DFT results

Crystal	Space group	Functional	Result
UBr2F	R3m	r²SCAN+rVV10	electron mass (in the ab plane) 0.68 m_e; electron mass (along c) 2.7 m_e
monoclinic potassium barium chloride KBa4Cl10	C2/m	r²SCAN+rVV10	electron mass (along a) 25 m_e
grossite (Al4CaO7)	-	r2SCAN	electron mass (at 39° from the normal to the bc plane) 0.46 m_e; electron mass (along b) 0.46 m_e; electron mass (at 39° from c) 0.47 m_e
Na4PbF6	Cmcm	r2SCAN	electron mass (along c) 0.71 m_e; electron mass (along a) 0.78 m_e; electron mass (along b) 1.2 m_e
NaPb2PuCl8	P2/m	r²SCAN+rVV10	electron mass (along [101]) 3.6 m_e
D-type Er2Si2O7	-	r2SCAN	electron mass (at 13° from [10−1]) 0.49 m_e; electron mass (along b) 0.50 m_e; electron mass (at 4° from [101]) 0.51 m_e
triclinic rubidium mercury manganese bromide RbHg2MnBr8	P-1	r²SCAN+U+rVV10	electron mass (at 7° from [110]) 0.80 m_e; electron mass (at 15° from [1−11]) 2.5 m_e; electron mass (at 19° from the normal to the ab plane) 4.7 m_e
Sr3CaGe2	Ibam	r2SCAN	electron mass (along b) 0.31 m_e; electron mass (along c) 0.61 m_e; electron mass (along a) 0.91 m_e
orthorhombic thallium beryllium scandium sulfide TlBeScS3	Cmcm	r2SCAN	electron mass (along a) 0.72 m_e; electron mass (along c) 1.3 m_e; electron mass (along b) 27 m_e
K4PaPu3O12	I4/mmm	r2SCAN	electron mass (in the ab plane) 12 m_e; electron mass (along c) 1.2 m_e
trigonal cesium rhodium cadmium hydride CsRhCdH6	P312	r2SCAN	electron mass (in the ab plane) 0.97 m_e; electron mass (along c) 2.3 m_e
Cs3AcBi2O6	P-3m1	r²SCAN+rVV10	electron mass (in the ab plane) 1.1 m_e; electron mass (along c) 3.6 m_e
K2Ho2US6	C2/m	r²SCAN+rVV10	electron mass (at 3° from a) 14 m_e; electron mass (along b) 24 m_e
monoclinic Mn2Ge3O8	C2/m	r²SCAN+U	electron mass (along b) 0.31 m_e; electron mass (along c) 0.34 m_e; electron mass (normal to the bc plane) 0.39 m_e
rhombohedral thorium uranium oxide ThUO4	R-3m	r²SCAN+U	electron mass (in the ab plane) 3.3 m_e
orthorhombic potassium molybdenum sulfide K2MoS4	Pnma	r²SCAN+rVV10	electron mass (along b) 0.62 m_e; electron mass (along c) 1.4 m_e; electron mass (along a) 1.8 m_e
C12H20N2O6	P-1	r²SCAN+rVV10	electron mass (at 10° from [11−1]) 1.7 m_e; electron mass (at 24° from b) 2.1 m_e; electron mass (at 27° from [1−11]) 4.1 m_e
rhombohedral AgTlB2Br8	R-3	r²SCAN+rVV10	electron mass (in the ab plane) 0.61 m_e; electron mass (along c) 1.0 m_e
monoclinic C11H12ClN	P21	r²SCAN+rVV10	electron mass (along a) 1.7 m_e
rhombohedral potassium silver manganese chloride K3AgMnCl6	R-3c	r²SCAN+U+rVV10	electron mass (in the ab plane) 0.51 m_e; electron mass (along c) 0.45 m_e
monoclinic NbMnLaCaO6	Pc	r²SCAN+U	electron mass (along b) 3.8 m_e; electron mass (at 15° from c) 4.3 m_e; electron mass (at 15° from the normal to the bc plane) 6.8 m_e
monoclinic CmSbBr6	C2	r²SCAN+rVV10	electron mass (at 8° from the normal to the bc plane) 35 m_e; electron mass (along b) 42 m_e
monoclinic barium zinc tungsten fluoride BaZnWF7	P21/c	r²SCAN+U	electron mass (at 8° from the normal to the ab plane) 0.58 m_e; electron mass (across that direction) 0.53 m_e
Ba2Cu2ZrS5	C2/m	r2SCAN	electron mass (along b) 0.33 m_e; electron mass (at 14° from [10−1]) 0.73 m_e; electron mass (at 11° from [101]) 3.6 m_e
VOF	P21/c	r²SCAN+U	electron mass (along b) 4.8 m_e; electron mass (normal to the ab plane) 10 m_e; electron mass (along a) 39 m_e
monoclinic C12H8N2O5	C2/c	r²SCAN+rVV10	electron mass (along c) 1.6 m_e; electron mass (normal to the bc plane) 6.8 m_e; electron mass (along b) 21 m_e
triclinic Te2I2Br2	P1	r²SCAN+rVV10	electron mass (at 16° from [1−11]) 0.25 m_e; electron mass (at 10° from [110]) 1.1 m_e; electron mass (at 19° from [10−1]) 2.2 m_e
monoclinic lithium cerium yttrium selenide Li3Ce2YSe6	C2/m	r2SCAN	electron mass (at 3° from the normal to the ab plane) 0.86 m_e; electron mass (along b) 0.99 m_e; electron mass (at 3° from a) 1.0 m_e
monoclinic Li2P2Se6	C2/m	r2SCAN	electron mass (at 9° from the normal to the bc plane) 1.0 m_e; electron mass (along b) 1.1 m_e; electron mass (at 9° from c) 4.6 m_e
monoclinic rubidium potassium uranium sulfide Rb2KUS4	P2/m	r²SCAN+rVV10	electron mass (along b) 8.1 m_e; electron mass (at 2° from [101]) 44 m_e
monoclinic calcium silver scandium telluride CaAgScTe3	C2/m	r²SCAN+rVV10	electron mass (along c) 0.35 m_e; electron mass (along b) 0.36 m_e; electron mass (normal to the bc plane) 1.2 m_e
GeV4S8	I-4m2	r2SCAN	electron mass (in the ab plane) 0.90 m_e; electron mass (along c) 0.99 m_e